Computed values

the reaction CH2OH* → CHOH* + H* on Ni(111) by r2SCAN+rVV10//rev-vdW-DF2 (remark: the same calculation in rev-vdW-DF2 missed its lab check) => activation energy (Ea) relative to the adsorbed reactant state 0.63 eV